Computed values

Task: estimate the HISS result for the W(Hf)-H(i) associate in baddeleyite-type hafnium oxide (total magnetic moment 1 μB for q = -2 and 0 μB for q = -3) (remark: such barriers missed their lab check, and real ones can be far lower).
Answer: classical capture barrier from the configuration-coordinate curves (electron capture at charge -2) 0.04 eV and Marcus capture barrier (electron capture at charge -2) 0.04 eV

Task: estimate the HISS result for Pd on Ti's site in rutile TiO2 in P42/mnm (net spin 0 μB at charge 0 and 1 μB at charge -1) (remark: depends on the cell's size; the host also self-traps holes; such barriers missed their lab check, and real ones can be far lower).
Answer: classical capture barrier from the configuration-coordinate curves (hole capture at charge -1) 0.26 eV and Marcus capture barrier (hole capture at charge -1) 0.25 eV

Q: What does DD-r²SCAN give for Y on Zr's site in HfZrO4 in Pc (net spin 2 μB at charge +1 and 1 μB at charge 0) (remark: the same atoms are lower as another defect; the host also self-traps holes; from an extrapolated curve; such barriers missed their lab check, and real ones can be far lower)?
A: The classical capture barrier from the configuration-coordinate curves (hole capture at charge 0) is 0.02 eV and the Marcus capture barrier (hole capture at charge 0) is 0.03 eV.